DFT results

Ga4Al4As7Sb (Cm, monoclinic) / HSE06 / computed width of the largest electronic gap close to EF: 1.400 eV / computed HOMO-LUMO gap: 1.400 eV